At the ωB97M-V/SMD//B3LYP-D4 level, the aqueous cleavage of the Si-N bond of Si(NH2)2(OH)-NHSiH3 (a cluster model of silicon nitride) by water (helped by NH4⁺) (3 further explicit waters, etchant at 1 mol/L, associative path) (remark: this method missed its lab check) shows a ΔG(TS4) vs. separated reactants (Si–N cleavage, 25 °C) of 11.8 kJ/mol and a ΔG(separated reactants → product complex) at 25 °C of -56.2 kJ/mol.
According to transition-state theory on rev-vdW-DF2//r2SCAN+rVV10, tetrakis(dimethylamido)hafnium adsorbed on a full inhibitor layer of benzotriazole (bound by benzotriazole + NH2* → C6H4N3* + NH3; 3.4 per nm²), less one molecule per cell, on amorphous Si$_3$N$_4$ with 4.3 NH$_2$ and 4.3 NH per 100 Å² of surface (1.16 nm² cell, gas at 10 Pa) (remark: not checked against measurements; one patch of a glass that a learned potential made; the slab has a lower form; with estimated vibrations) has a log10 θ$_{eq}$ of the intact molecule at 250 °C, neglecting reactions of -7.6.
At the B3LYP-D4/C-PCM level, the aqueous oxidation of the Si-H bond of Si(OSiH3)(SiH3)2-H (a cluster model of silicon's native oxide) by HO2⁻ (3 further explicit waters, etchant at 1 mol/L, multistep oxidation) (remark: this method missed its lab check) shows a ΔG at 25 °C from the lower to the upper of the two points defining the ωB97M-V barrier of 37.8 kJ/mol.
At the r2SCAN molecular dynamics level, a recoiling O atom in SiO$_2$ (silica) (α-quartz structure, bonded to 2 Si, 180-atom cell at 0 K, kicked along [1 -0.75 -0.25 0.2], 66° from pointing at a bonded neighbour, on a line that passes 1.4 Å from the O atom 3.0 Å ahead, one trajectory after a recoil of 17.2 eV) (remark: may be off, as a trajectory didn't conserve energy well) shows a potential energy increase ΔU with respect to the ideal lattice after 3.14 fs of 0.91 eV, a potential energy increase ΔU with respect to the ideal lattice after 3.95 fs of 1.31 eV, a potential energy increase ΔU with respect to the ideal lattice after 5.58 fs of 2.18 eV, a potential energy increase ΔU with respect to the ideal lattice after 8.15 fs of 3.97 eV, a potential energy increase ΔU with respect to the ideal lattice after 13.05 fs of 8.20 eV and a potential energy increase ΔU with respect to the ideal lattice after 19.73 fs of 10.93 eV.
At the PBE0-D3(BJ)//ωB97X-D3(BJ) level, the gas-phase dissociative electron attachment e⁻ + GaMe2(vinyl) → GaMe(vinyl)⁻ + CH3 (remark: not checked against measurements) shows a thermodynamic threshold (T = 0 K) of 2.12 eV.
According to r2SCAN+rVV10, methoxo(methyl)bis(methylcyclopentadienyl)hafnium adsorbed on a full inhibitor layer of acetylacetone (enol) (bound by Hacac → C5H7O2* + ½ H2; 2.7 per nm²), less one molecule per cell, on pristine Cu(111) (1.48 nm² cell) has a d$_{min}$(C_molecule–Cu_surface) of 2.85 Å, a Hf height of the precursor above the pristine layer's top heavy atom of 1.5 Å and a net charge of the adsorbed molecule by Bader charge analysis of -0.02 e.
According to DD-RSH-CAM, Cu$_{\mathrm{i}}$ in bixbyite dysprosium oxide (remark: a lower state may be missing; the carriers may be the host's own; this method missed its lab check on levels) has a zero-phonon line for electron capture in charge state +2 of 3.72 eV, a Franck-Condon shift d$_{FC}$ for capture of an electron by a center of charge +2 of 1.69 eV, a PL band maximum ħω_max for radiative capture of a CBM electron in charge state +2 of 2.03 eV and a 300 K emission peak width (FWHM) for capture of a CBM electron by the +2 charge state of 0.80 eV.
According to r2SCAN-D4/SMD//B3LYP-D4, water-induced Si–F bond rupture facilitated by NH$_3$ in Si(OSiH$_3$)$_3$–F (a cluster mimicking fluorinated SiO$_2$) under aqueous conditions (3 further explicit waters, etchant at 1 mol/L, an alternative to the lowest path found, associative path) (remark: this method missed its lab check) has a Δ‡G at 25 °C (greatest increase from the reactants or any preceding local minimum) of 52.6 kJ/mol.
According to HSE06, wurtzite Al0.75Sc0.25N with Zn on 18.8% of the cation sites and compensating vacancies on 6.25% of the N sites (stress-free, one quasi-random Al27Sc12Zn9N45 cell) (remark: the same calculation in r2SCAN+rVV10 missed its lab check) has an optical dielectric constant normal to the c-axis of 4.74 and a high-frequency dielectric constant parallel to the c axis of 5.00.
According to PBE0-D3(BJ), the gas-phase reaction SbBr → Sb + Br has a reactant Sb-Br distance to the leaving group of 2.485 Å, a total Wiberg-Mayer bond order to the dissociating ligand of 1.09, a relaxed force constant (1/compliance constant) of the scissile bond of 193 N/m, a net Bader charge on the leaving group in the reactant of -0.46 e and an electronic dissociation energy to frozen fragments of 278 kJ/mol.
According to r2SCAN+rVV10, Si(111) with top-site H termination (one H per top Si atom) and 0.9 Cl per nm² substituted for H (1.15 nm² cell) has a number of back bonds broken in the simulation cell of 0.0.
At the ωB97M-V/C-PCM//B3LYP-D4 level, H$_3$O⁺-assisted Si–O bond cleavage by HF in the low-k organosilicate cluster model Si(CH$_3$)(OH)$_2$-OSiH$_3$ in aqueous solution (3 further explicit waters, etchant at 1 mol/L, its parts already together, an alternative to the lowest path found, associative path) (remark: this method missed its lab check) shows a Δ‡G at 25 °C (greatest increase from the reactants or any preceding local minimum) of 76.9 kJ/mol.